DFT results

We ran HSE06 hybrid DFT on Ca substituting for V in B2 VRu in Pm-3m (1 in 16) and found that its density of states within about 0.4 eV of the Fermi level is 0.855 states/eV per atom.
When intermetallic WCo2 in #227 is calculated with r2SCAN+rVV10, the density of states within about 0.4 eV of the Fermi level is 1.057 states/eV per atom, the spin polarisation near the Fermi level is -28.98 % and the largest spin moment on one atom is 1.880 μB.
We ran optB88-vdW on a neutral Sr self-interstitial (Sr_i) in Sr2SnGe2 (strontium tin germanide) in #127 (cell size N_atoms = 30) (remark: doubtful: the cell's symmetry or starting geometry may have kept it from a lower structure) and found that its density of states within about 0.4 eV of the Fermi level is 0.389 states/eV per atom.
When LaPt4Au8 in I4/mmm is calculated with r2SCAN meta-GGA, the density of states within about 0.4 eV of the Fermi level is 0.397 states/eV per atom.
We ran HSE06 hybrid DFT on a neutral Cu-on-Ga antisite in IrPdCuGa in F-43m (32-atom cell) and found that its density of states within about 0.4 eV of the Fermi level is 0.346 states/eV per atom.
When a Sr atom occupying a Ca lattice site (Sr_Ca) in CaTaAs2 (calcium tantalum arsenide) in #166 (substitution level 1/7) is calculated with HSE06 hybrid DFT, the density of states within about 0.4 eV of the Fermi level is 0.334 states/eV per atom.
When a neutral Ru-on-Al antisite in Ti3Ru4Al in Pmmm (32-atom cell) is calculated with BEEF-vdW (remark: doubtful: the average over energy may be far from the value at the Fermi level itself, and can even change the other way), the density of states within about 0.4 eV of the Fermi level is 0.405 states/eV per atom.
We ran r2SCAN meta-GGA on a neutral Mo-on-Ta antisite (Mo_Ta) in intermetallic TiTaMo2 in #123 (cell size N_atoms = 32) and found that its density of states within about 0.4 eV of the Fermi level is 1.143 states/eV per atom.
We ran BLYP on a Si atom occupying an As lattice site (Si_As) (site 1 of 4) in AlIn5N2As4 in #156 (substitution level 1/12) and found that its density of states within about 0.4 eV of the Fermi level is 0.135 states/eV per atom.
When intermetallic TiPdZn2 in #216 is calculated with HSE03, the density of states within about 0.4 eV of the Fermi level is 0.409 states/eV per atom.
We ran r2SCAN+rVV10 on V2Zr4C3N3 in #156 (remark: doubtful) and found that its density of states within about 0.4 eV of the Fermi level is 0.402 states/eV per atom, its spin polarisation near the Fermi level is 17.58 % and its largest spin moment on one atom is 1.563 μB.
When Ta substituting for V (9-fold site) in V3Al in P4/mmm (16.7% Ta) is calculated with AM05, the density of states within about 0.4 eV of the Fermi level is 0.858 states/eV per atom.
We ran HSE12s on a Sb atom occupying a Ta lattice site (Sb_Ta) in L12 Co3Ta (12.5% Sb substitution) and found that its density of states within about 0.4 eV of the Fermi level is 0.347 states/eV per atom.
We ran r2SCAN meta-GGA on intermetallic Ag2La4HgSn in #47 and found that its density of states within about 0.4 eV of the Fermi level is 0.893 states/eV per atom.
When Zr4AlC3 (zirconium aluminum carbide) in #194 is calculated with GGA-PBEsol, the density of states within about 0.4 eV of the Fermi level is 0.273 states/eV per atom.
We ran rev-vdW-DF2 on SnSi3C2Ge2 in #156 and found that its density of states within about 0.4 eV of the Fermi level is 0.118 states/eV per atom.
When a P atom occupying a N lattice site (P_N) (4-fold site) in LaZrTaN3 (lanthanum zirconium tantalum nitride) in #11 (substitution level 1/12) is calculated with HSE06 hybrid DFT, the density of states within about 0.4 eV of the Fermi level is 0.230 states/eV per atom.
When intermetallic NiPd2Tl in #123 is calculated with r2SCAN meta-GGA, the density of states within about 0.4 eV of the Fermi level is 0.785 states/eV per atom, the spin polarisation near the Fermi level is -59.53 % and the largest spin moment on one atom is 0.644 μB.
We ran r2SCAN meta-GGA on a F atom occupying a S lattice site (F_S) (next to 6 Hf) in ZrHfCS in #187 (substitution level 1/8) and found that its density of states within about 0.4 eV of the Fermi level is 0.276 states/eV per atom.
When a Sn atom occupying an As lattice site (Sn_As) in Nb2BAs in #194 (substitution level 1/8) is calculated with r2SCAN meta-GGA, the density of states within about 0.4 eV of the Fermi level is 0.313 states/eV per atom.
We ran GGA-PBEsol on an Ag atom occupying a Pt lattice site (Ag_Pt) (4-fold site) in Y2Pt3PdGe4 (yttrium platinum palladium germanide) in #21 (substitution level 1/9) and found that its density of states within about 0.4 eV of the Fermi level is 0.460 states/eV per atom.
When Nb3TiCN3 in #221 is calculated with SCAN+rVV10, the density of states within about 0.4 eV of the Fermi level is 0.449 states/eV per atom.
We ran r2SCAN meta-GGA on intermetallic Zr4CoAg3 in #123 and found that its density of states within about 0.4 eV of the Fermi level is 0.931 states/eV per atom, its spin polarisation near the Fermi level is 9.38 % and its largest spin moment on one atom is 1.452 μB.
We ran rMS-RPBEl on intermetallic NbIr in #123 and found that its density of states within about 0.4 eV of the Fermi level is 0.828 states/eV per atom.
When a Li atom occupying a Mg lattice site (Li_Mg) in intermetallic Sr4Mg3 in #65 (substitution level 1/12) is calculated with HISS, the density of states within about 0.4 eV of the Fermi level is 0.874 states/eV per atom.
When a N atom occupying a C lattice site (N_C) (site 5 of 7) in Ti3TaNb3C7 (titanium tantalum niobium carbide) in #160 (4.76% N substitution) is calculated with r2SCAN+SOC, the density of states within about 0.4 eV of the Fermi level is 0.293 states/eV per atom.
We ran HSE06 hybrid DFT on V6IrNi in Pm-3 and found that its density of states within about 0.4 eV of the Fermi level is 0.678 states/eV per atom.
When TiNbGaC (titanium niobium gallium carbide) in #186 is calculated with vdW-DF2, the density of states within about 0.4 eV of the Fermi level is 0.357 states/eV per atom.
We ran HSE12 on intermetallic Sc2NiAl8 in #123 and found that its density of states within about 0.4 eV of the Fermi level is 0.248 states/eV per atom.
When a Ta atom occupying a Ti lattice site (Ta_Ti) (site 2 of 2) in Ti3VC3 (titanium vanadium carbide) in #63 (substitution level 1/12) is calculated with BEEF-vdW, the density of states within about 0.4 eV of the Fermi level is 0.449 states/eV per atom.
When a F atom occupying a N lattice site (F_N) (site 2 of 3) in Nb2MoN3 (niobium molybdenum nitride) in #187 (substitution level 1/24) is calculated with GGA-PBEsol, the density of states within about 0.4 eV of the Fermi level is 0.456 states/eV per atom.
We ran r2SCAN meta-GGA on a neutral Sc interstitial in Sc8FeCu2 in C2/m (33-atom cell) and found that its density of states within about 0.4 eV of the Fermi level is 0.749 states/eV per atom.